Sn4Au, slab model of the (010) surface, ~12 Å thick, outermost Sn replaced by Sb by HSE06 hybrid DFT (remark: doubtful) -> density of states within about 0.2 eV of the Fermi level 0.559 states/eV per atom
CaLa4Ag5 (P4/mmm), (110) surface, 5.2 Å film by HSE06 hybrid DFT (remark: doubtful) -> density of states within about 0.2 eV of the Fermi level 0.962 states/eV per atom
Pt3Fe (P63/mmc) by TASK -> density of states within about 0.2 eV of the Fermi level 0.516 states/eV per atom, spin polarisation near the Fermi level -21.17 %, largest spin moment on one atom 3.668 μB; vs experimental value: Pt3Fe (Pm-3m): ordered moment 3.3 μB (for Fe)
SnTa5(010) slab (Cmmm), 20.5-Å-thick slab by rev-vdW-DF2 -> density of states within about 0.2 eV of the Fermi level 0.901 states/eV per atom